Computed values

At the PBEsol level, GaNbO4 in Pmc21 (+1.5% shear strain between [100] and [010]) (remark: doubtful) shows a CBM effective mass of 2.38 mₑ.
At the PBEsol level, BaTiO3 in Amm2 (+1.5% biaxial strain in the (010) plane) shows a CBM effective mass of 0.74 mₑ. As measured, unstrained BaTiO3 (phase not stated) has an electron mass of 10 m_e (smallest effective mass, slightly oxygen-deficient).
According to GLLB-SC, Y2SiGeO7 in Cm (-1% uniaxial strain along [010]) has a CBM effective mass of 0.54 mₑ.
At the PBE level, YScTi₂O₇ in #5 (+2% uniaxial strain along [100]) (remark: doubtful) shows a CBM effective mass of 3.59 mₑ.